Task: estimate the r2SCAN meta-GGA result for an ordered alloy with Be substituting for 1 of 8 Al atoms in aluminum nitride (AlN) (P6$_{3}$mc) (wurtzite structure, neutral Al7BeN8 cell of symmetry P3m1, in tension along [0001], other stresses relaxed).
Answer: distance between the Be-N neighbours that the load stretches most (at 0% tensile strain) 1.828 Å, distance between the Be-N neighbours that the load stretches most (at 1% tensile strain) 1.794 Å, distance between the Be-N neighbours that the load stretches most (at 2.5% tensile strain) 1.770 Å, distance between the Be-N neighbours that the load stretches most (at 5% tensile strain) 1.788 Å, distance between the Be-N neighbours that the load stretches most (at 7.5% tensile strain) 1.844 Å and distance between the Be-N neighbours that the load stretches most (at 8.8% tensile strain) 1.889 Å